Calculated properties

| Crystal | Symmetry | System | Functional | Remark | Result |
|---|---|---|---|---|---|
| interstitial H in a non-crystalline In-Sn-Zn mixed oxide (In:Sn:Zn = 4:1:1 by moles of metal) | - | +1 charge state, hydroxyl O coordinated to Zn (2.03 Å), In (2.18 Å) and Sn (2.23 Å), H 1.75 Å from its second-nearest O | r²SCAN | a learned potential made the glass; this method's wavenumbers just missed their lab check | harmonic ν(O-H) 3198 1/cm; O–H bond distance 0.992 Å; Bader charge on H 0.64 e |
| homogeneous gas reaction in which Sn(CH3)4 and SiCl(CH3)3 swap ligands to yield Sn(CH3)3Cl and Si(CH3)4 | - | - | ωB97X-D3(BJ) | - | ΔrS(298 K, 1 bar) -4.0 J/(mol K); ZPE contribution to the enthalpy of reaction 1.2 kJ/mol |
| alpha-Al2O3 | R-3c | Mg on Al's site next to Zn on Al's site, in its lowest form at each charge | r²SCAN | not checked against measurements | relaxation volume ΔV_rel of the 0 charge state 8.1 Å^3 |
| amorphous indium gallium zinc oxide with an atomic ratio of In:Ga:Zn = 1:2:1 | - | In atom (bonded to 5 O; to 6 O without the defect; 3.41 Å from the defect) at an O vacancy holding one H (charge -1; as H on metal; the missing O was bonded to 1 In and 2 Ga; nearest metals Ga at 1.7 Å, Ga at 2.1 Å, Ga at 2.5 Å, In at 3.2 Å and In at 3.4 Å) | r²SCAN | not checked against measurements; a learned potential made the glass; metals trap two of the electrons, and in HSE06 such forms are almost never as stable as charge +1; includes a lasting rearrangement of the glass; without the cell's charged background, about 0.2 eV higher per unit of positive charge; with the core hole its sign may differ | initial-state In 1s core-level binding energy shift relative to the In average in the defect-free film -0.01 eV; initial-state chemical shift of the In 1s XPS binding energy from the same atom's defect-free value -0.03 eV |
| the reaction Mo((CH3)3CN)2(N(CH3)2)2* → Mo((CH3)3CN)2(CH3NCH2)(N(CH3)2)* + H* on Mo(321) precovered with 5.4 CO per nm² | - | 1.67 nm² cell | RPBE//rev-vdW-DF2 | the barrier may be far too high, as the path may not begin at the reactant's lowest pose | energy of the activated complex relative to the reactant in the gas phase 2.72 eV |
| bixbyite In2O3 | Ia-3 | Ga on In's site next to a vacancy of In, charge -1, on the In site with 6 O at 2.13 to 2.23 Å, atom: O with 1 O at 1.50 Å and 2 In at 2.26 to 2.29 Å, 1.9 Å from the defect | r2SCAN ΔSCF | such values missed their lab check | O 1s core-electron binding energy shift (ΔCEBE) relative to the pristine lattice 1.06 eV; O 1s initial-state CLS vs. defect-free bulk 0.86 eV; ΔEB(O 1s) due to final-state effects (vs. the pristine host) 0.20 eV |
| N_i in a-HfO2/a-SiO2 between TiN(001) electrodes (+1.7 O/nm²) | - | in the electrode's outer plane at interface 2 (with the amorphous SiO2), 8.6×10¹³ per cm² | GGA-PBEsol | one site in one model; only its sign was checked against measurements | shift in electron barrier height (positive if the EWF increases) 0.04 eV |
| Si2 Zr1 | #63 | freestanding 0.93-nm-diameter nanowire oriented along the [001] direction, 15 atoms per unit cell, composition Zr5Si10 | PBEsol on rescaled r2SCAN geometries | this method missed its lab check on elements' work functions; partly reconstructed from the ideal cut | electron work function 4.03 eV |
| amorphous InGaZnO4 with 6.9 OH per nm² | - | band of the O-H stretch of weakly hydrogen-bonded OH bonded to Ga (one mode per cell) at the reacting site before the step O-H* + Si2Cl6 → O-Si(SiCl3)Cl2* + HCl (SiCl3 = trichlorosilyl), 1.2 nm² cell | rev-vdW-DF2 | one small patch, and a learned potential made the glass | bond length averaged over the stretching bonds 0.974 Å |
| 4H-SiC | P63mc | interstitial C next to interstitial O, 4H polytype, charge -2, C1 symmetry, local vibrational mode: the highest of 4 found about its light atoms | HSE06 at r2SCAN's lattice | - | harmonic wavenumber ν̃ 1354 1/cm |
| water attack on cluster-modeled SiO2 (Si(OSiH3)(OH)2-OSiH3) with Si-O bond rupture in aqueous solution | - | neat H₂O, associative path, 6 added explicit H₂O | B3LYP-D4/C-PCM | this method missed its lab check | free energy difference at 25 °C between the two points that fix the ωB97M-V barrier (upper minus lower) 80.1 kJ/mol |
| uncovered, distorted (100) face of TaN in its cubic phase | - | surface Ta atom (bonded to 5 N, and to C of the adsorbate; 0.5 Å below the adsorbate-free surface's top heavy atom) beside intact adsorbed acetone, coverage = 0.65/nm2 | PBEsol ΔSCF on r2SCAN+rVV10 geometries | its lab check passed, but had no case like this; the thin slab distorts; the surface is metastable, as it has a lower form; the slab is probably too thin, so it may be 0.4 eV off | Ta 4f7/2 binding energy shift relative to the substrate peak -0.52 eV |